DFT results

| Crystal | Symmetry | Case | Method | (1+/0) CTL above the VBM [eV] | Donor ionization energy (1+/0) [eV] | Acceptor ionization energy (0/1−) [eV] | (0/1−) CTL below the CBM [eV] |
|---|---|---|---|---|---|---|---|
| Sr<sub>7</sub>Zr(BO<sub>3</sub>)<sub>6</sub> | R-3 | N<sub>O</sub>, Wyck. 18f, x/a = 0.04, y/b = 0.16, z/c = 0.38 | HSE06 | 0.73 | 5.13 | 2.20 | 3.66 |